First-principles data

r2SCAN run on ZrPdAl2 (space group P4/mmm) finished: electric field gradient Vzz at Zr = 3.56 ×10²¹ V/m², EFG asymmetry parameter η at the Zr site = 0.00, Zr NQCC (absolute value) = 15.1 MHz, frequency of the uppermost Zr NQR line = 4.54 MHz, electric field gradient Vzz at Pd = 0.87 ×10²¹ V/m², EFG asymmetry parameter η at the Pd site = 0.00
r2SCAN run on Mn5Sn7 (space group I4mm) finished: plasma energy = 2.91 eV, root-mean-square Fermi velocity = 3.72 ×10⁵ m/s, λ × ρ0 = 23.7 ×10⁻¹⁶ Ω m², smallest principal plasma frequency = 2.50 eV, Drude plasma energy (maximum over directions) = 3.60 eV, ρλ along the most favorable axis = 17.2 ×10⁻¹⁶ Ω m²
r2SCAN run on BaDy₂PdO₅ (space group No. 127) finished: electron DOS mass mde = 8.7 m0, effective density of states in the conduction band at 300 K = 6.5e+20 cm^-3, energy offset of the second conduction band from the first = 0.00 eV, effective mass (holes) = 3.0 m0, hole density-of-states effective mass = 5.4 m0, Nv at 300 K = 3.1e+20 cm^-3
r2SCAN run on ordered LaCu₂Ga₁.₅Al₀.₅ (space group No. 115) finished: enthalpy of formation = -0.47 eV per atom
r2SCAN run on NbSn2 (space group P6222) finished: reflectance at a wavelength of 450 nm = 53 %, reflectance at a wavelength of 550 nm = 54 %, reflectance at a wavelength of 633 nm = 56 %, reflectance at a wavelength of 650 nm = 56 %
r2SCAN run on BaTa₂N₄ (space group No. 9) finished: ΔE_hull = 34 meV atom⁻¹, cohesive energy per atom = 6.58 eV per atom, theoretical density = 6.80 g/cm^3, SOC-corrected formation energy = -1.273 eV per atom
r²SCAN+rVV10 run on TbDyNBrCl₂ (space group No. 12) finished: energy separation between the two highest valence bands = 0.46 eV
r²SCAN+U run on CsCaCrF₆ (space group No. 74) finished: conduction-band effective mass along a = 0.57 m0, electron mass parallel to the c-axis = 24 m0, effective electron mass in the b direction = 43 m0
r2SCAN run on ordered Hf₁.₅Zr₀.₅CSe (space group No. 156) finished: ⟨V_Bader⟩(Hf) = 12.7 Å³, ⟨V_Bader⟩(Zr) = 13.2 Å³, ⟨V_Bader⟩(C) = 14.9 Å³, ⟨V_Bader⟩(Se) = 23.5 Å³
r2SCAN run on Ti3CrCo2 (space group P4/mmm) finished: ratio of absorption cross-section to particle volume for a small sphere suspended in water at wavelengths of 400 to 700 nm = 7.7 μm²/μm³, ratio of absorption cross-section to particle volume for a small sphere suspended in water at wavelengths of 700 to 1350 nm = 5.2 μm²/μm³
r²SCAN shifted to the HSE06 gap run on Cs₂CaF₄ (space group No. 139) finished: lowest photon energy with direct absorption coefficient α_dir ≥ 1 μm⁻¹ = 8.37 eV, calculated absorption onset relative to the band gap = 0.18 eV, lowest photon energy with direct absorption coefficient α_dir ≥ 10 μm⁻¹ = 9.15 eV, direct absorption coefficient at 589 nm = 0.00 per μm, limiting efficiency of a 0.5-micrometre-thick solar cell based on the direct absorption spectrum = 0.0 %
r²SCAN shifted to the HSE06 gap run on CaCN2 (space group Pnma) finished: lowest photon energy with direct absorption coefficient α_dir ≥ 1 μm⁻¹ = 5.82 eV, calculated absorption onset relative to the band gap = 0.43 eV, lowest photon energy with direct absorption coefficient α_dir ≥ 10 μm⁻¹ = 6.14 eV, direct absorption coefficient at 589 nm = 0.00 per μm, limiting efficiency of a 0.5-micrometre-thick solar cell based on the direct absorption spectrum = 0.0 %
r2SCAN run on Au₈Zn₂Sb (space group No. 12) finished: enthalpy of formation = -0.06 eV per atom
r2SCAN run on ordered MgRuSn₀.₅Ge₀.₅ (space group No. 99) finished: electric field gradient Vzz at Ge = 1.79 ×10²¹ V/m², EFG asymmetry parameter η at the Ge site = 0.00, Ge NQCC (absolute value) = 8.50 MHz, frequency of the uppermost Ge NQR line = 1.42 MHz
r²SCAN+U run on LiVF4 (space group P2/c) finished: volume per atom = 10.7 A^3/atom
r²SCAN+rVV10 run on vanadyl trifluoride (space group No. 33) finished: b-axis hole mass mh,b = 11 m0, c-axis hole mass mh,c = 20 m0
r²SCAN+rVV10 run on AuAt (space group No. 12) finished: enthalpy of formation = 0.10 eV per atom
r2SCAN run on Ca₂La₂MgTi₃O₁₂ (space group No. 14) finished: ΔE_hull = 23 meV atom⁻¹, cohesive energy per atom = 6.58 eV per atom, theoretical density = 5.10 g/cm^3
r²SCAN+U run on SmMn₂O₅ (space group No. 55) finished: hole effective mass along a = 4.4 m0, c-axis hole mass mh,c = 4.5 m0
HSE06 run on ordered Cs₀.₅K₀.₅BBr₄ (space group No. 147) finished: calculated energy gap = 6.06 eV
r²SCAN+rVV10 run on SrZn₃Sb₃ (space group No. 176) finished: volume per atom = 29.8 A^3/atom
r²SCAN+rVV10 run on Hg₂PaBr₄ (space group No. 12) finished: per-atom electron population of the occupied Hg(5d) states = 10, centre of gravity of the occupied Hg 5d states with respect to the top of the valence band = -5.11 eV, per-atom electron population of the occupied Pa(6d) states = 2.2, per-atom electron population of the occupied Pa(5f) states = 1.8, centre of gravity of the occupied Pa 5f states with respect to the top of the valence band = -1.37 eV, per-atom electron population of the occupied Br(4p) states = 5.2
r2SCAN run on CrMn2Rh9 (space group P4/mmm) finished: per-atom electron population of the occupied Cr(3d) states = 4.9, occupied Cr 3d band center relative to the Fermi level = -2.33 eV, per-atom electron population of the occupied Mn(3d) states = 5.5, occupied Mn 3d band center relative to the Fermi level = -2.80 eV, per-atom electron population of the occupied Rh(4d) states = 8.2, occupied Rh 4d band center relative to the Fermi level = -2.90 eV
r²SCAN+rVV10 run on Ag₂CdSnS₄ (space group No. 6) finished: Ag-4d N(EF) per eV per Ag atom = 0.011, Cd-4d N(EF) per eV per Cd atom = 0.003, Sn-5s N(EF) per eV per Sn atom = 0.002, Sn-5p N(EF) per eV per Sn atom = 0.003, S-3p N(EF) per eV per S atom = 0.020
r2SCAN run on Y₆SbS₄ (space group No. 63) finished: N(EF) = 0.56 per eV per atom
r2SCAN run on NiPdZn4 (space group C2/m) finished: interband imaginary permittivity ε″ at 0.5 eV = 53, interband imaginary permittivity ε″ at 0.75 eV = 29, interband imaginary permittivity ε″ at 1 eV = 15, interband imaginary permittivity ε″ at 1.25 eV = 11, interband imaginary permittivity ε″ at 1.5 eV = 10, interband imaginary permittivity ε″ at 2 eV = 13
r2SCAN run on TiCu3 (space group Pmmn) finished: bulk resistivity times mean free path along the axis where the product is largest = 17.1 ×10⁻¹⁶ Ω m²
r²SCAN+rVV10 run on Ca₅MgN (space group No. 71) finished: N NQCC (absolute value) = 0.504 MHz, frequency of the uppermost N NQR line = 0.442 MHz
r²SCAN+rVV10 run on CsSm₂CuSe₄ (space group No. 63) finished: single-crystal elastic constant C44 = 21.8 GPa, single-crystal elastic constant C55 = 25.9 GPa, single-crystal elastic constant C66 = 40.2 GPa
r²SCAN+rVV10 run on KOH·4H₂O (space group No. 14) finished: Bader partial charge averaged over K sites = 0.89 e, Bader partial charge averaged over O sites = -1.29 e, Bader partial charge averaged over H sites = 0.62 e
r²SCAN+rVV10 run on Bi4Te3 (space group R-3m) finished: D(EF) with spin-orbit interaction = 0.07 per eV per atom
r²SCAN+rVV10 shifted to the HSE06 gap run on FrTiTe2 (space group C2/c) finished: zero-frequency electronic refractive index = 2.32, ion-clamped dielectric constant = 5.36, 589 nm refractive index = 2.60, optical anisotropy Δn in the long-wavelength limit = 0.370, birefringence at a wavelength of 589 nm = 0.698, lowest photon energy with direct absorption coefficient α_dir ≥ 1 μm⁻¹ = 2.28 eV